DFT results

SrHfSe3 [P-1] was studied in PET-MAD-S 1.6 (machine-learned potential), where its enthalpy of formation equals -1.8 eV/atom.
Within HSE06, trigonal In2GaNAs2 [P3m1] is found to have an enthalpy of formation of -0.1 eV/atom.
tetragonal zinc nickel phosphide ZnNiP [I4/mmm] was studied in HSE06 (remark: doubtful: it includes the strain energy of another functional's geometry), where its enthalpy of formation equals -0.4 eV/atom.
monoclinic LiC2Se2 [C2/m] was studied in HSE06, where its enthalpy of formation equals 0.1 eV/atom.
orthorhombic Ga3AlAsSb3 [Pmm2] was studied in SevenNet-0 (machine-learned potential), where its enthalpy of formation equals -0.2 eV/atom.
Within LDA, monoclinic ZrSe2Br2 [C2/m] (remark: doubtful: it includes the strain energy of another functional's geometry) is found to have an enthalpy of formation of -1.3 eV/atom.
orthorhombic AgInSeTe [I212121] was studied in PBEsol, where its enthalpy of formation equals -0.3 eV/atom.
Within r²SCAN, monoclinic Pb2SiS4 [P21/m] is found to have an enthalpy of formation of -0.8 eV/atom.
tetragonal intermetallic CoNiIr4 [P4/mmm] was studied in HSE06 (remark: doubtful), where its enthalpy of formation equals 0.0 eV/atom.
orthorhombic tungsten molybdenum germanide WMoGe4 [Cmmm] was studied in PBEsol, where its enthalpy of formation equals -0.1 eV/atom.
Within rVV10, Hf2TaWS4Se4 [C2/m] is found to have an enthalpy of formation of -1.0 eV/atom.
monoclinic cadmium bromide CdBr3 [C2] was studied in r²SCAN (remark: doubtful: it relaxed to a cell whose proportions differ from the given one's by over 8%), where its enthalpy of formation equals -0.9 eV/atom.
Within PBEsol, tetragonal silver magnesium aluminum sulfide AgMg2AlS4 [I-42m] is found to have an enthalpy of formation of -1.1 eV/atom.
Within r²SCAN, rhombohedral sodium lead tin chloride Na2PbSnCl6 [R3] is found to have an enthalpy of formation of -1.6 eV/atom.
BaSr [Cmmm] was studied in r²SCAN, where its enthalpy of formation equals 0.0 eV/atom.
Within AM05, rhombohedral intermetallic Y2Ir3Zn [R-3m] is found to have an enthalpy of formation of -0.7 eV/atom.